| compound | symmetry | case | functional | remark | ⁷³Ge quadrupolar coupling constant [MHz] | Voronoi atomic spin population ρ [electrons] |
|---|---|---|---|---|---|---|
| α-quartz GeO2 | P3121 | P on Ge's site next to Y on Ge's site, charge +1, spin 1/2, about C1 symmetry, nucleus: Ge with 4 O at 1.71 to 1.77 Å, 4.04 Å from the atom with the most spin | r2SCAN on HSE06 geometries | a lower, rearranged state exists | 27.5 | -0.001 |